| Crystal | Space group | System | Method | Remark | Result |
|---|---|---|---|---|---|
| Si | Fd-3m | substitutional Hf on the Si site at a perfect 60° dislocation, Burgers vector 1/2⟨110⟩, line along ⟨110⟩, glide plane (111), core structure: glide set, with a 5/7 ring and its core atoms paired along the line, one defect per 15.4 Å of line | HSE06 on r2SCAN geometries | not checked against measurements | most stable charge state (at the core, Fermi level at mid-gap) 0.00 e; most stable charge state (in the bulk, Fermi level at mid-gap) 0.00 e; transition level above the bulk valence band (+1/0, at the core) 0.31 eV |
| AlRu | Pm-3m | K diffusion by exchange with a vacancy, on Ru's site, paired with a vacancy of Ru | PBEsol on r2SCAN geometries | the same calculation in r2SCAN missed its lab check; may not be converged with the cell's size; an upper bound | activation energy of diffusion at a fixed vacancy concentration 1.91 eV |
| amorphous oxide of In and Zn in the atomic ratio 1:2 | - | In atom (bonded to 4 O and 1 H; to 5 O without the defect; 1.91 Å from the defect) at an O vacancy holding one H (charge -1; as H on metal; the missing O was bonded to 2 In and 2 Zn; nearest metals Zn at 1.9 Å, In at 1.9 Å, Zn at 2.4 Å, In at 2.6 Å and Zn at 3.0 Å) | r2SCAN meta-GGA | not checked against measurements; a learned potential made the glass; it may ionize in a larger cell; metals trap two of the electrons, and in HSE06 such forms are almost never as stable as charge +1; without the cell's charged background, about 0.2 eV higher per unit of positive charge; with the core hole its sign may differ | initial-state In 1s binding-energy shift (relative to its element's mean in the defect-free film) 0.09 eV; initial-state In 1s binding-energy shift (relative to the same atom without the defect) -0.05 eV |
| single interstitial Fe atom in a-Si3N4 | - | Fermi level at mid-gap | r2SCAN meta-GGA | not checked against measurements; a learned potential made the glass; the guest binds to a flaw of the glass in some cells; charge or spin leaves the guest in some cells; an electronic state is unsure | most stable charge state 0.00 e |
| rutile TiO2 supercell (16 formula units) with 1 Bi and 1 Ta substituting for Ti atoms | - | lowest arrangement found, stress-free, space group P1, the ideal rutile cell's axes a ≤ b | r2SCAN+rVV10 | not checked against measurements; the rutile cell can't hold a distortion that may lower it; functionals disagree on how polar it is; undoped rutile TiO2 comes out much too soft; includes local shifts around the defects | mean polar displacement of Ti along a 0.020 Å; mean polar displacement of Ti along b 0.020 Å; mean polar displacement of Ti along c 0.017 Å |
| As vacancy near the pseudomorphic In0.5Ga0.5As/InP(001) interface | - | 9.6 Å into the In0.5Ga0.5As from interface 2, at a site bonded to 2 Ga + 2 In | HSE06 hybrid DFT | one site in one model | net spin moment (charge state -1) 0.00 μB; shortest distance across the vacancy, Ga-In (charge state -1) 2.83 Å |
| the gas-phase ligand exchange MoHCp(CO)3 + SiH3N(CH3)2 → Mo(N(CH3)2)Cp(CO)3 + SiH4 | - | - | PW6B95-D3(BJ)//ωB97X-D3(BJ) | not checked against measurements; part of the path wasn't followed, so the barrier may be higher | activation enthalpy at 298 K (from separated reactants, singlet path) 228.9 kJ/mol |
| SrHfO3 perovskite with 2 Bi on Sr sites and 1 strontium vacancy per 8 f.u. | - | lowest arrangement found, stress-free, space group Pm | r2SCAN+rVV10 | not checked against measurements | share of O in the valence band edge 0.80; share of Bi in the valence band edge 0.16; share of Bi in the conduction band edge 0.53; share of O in the conduction band edge 0.32; share of Hf in the conduction band edge 0.10; share of Sr in the conduction band edge 0.05 |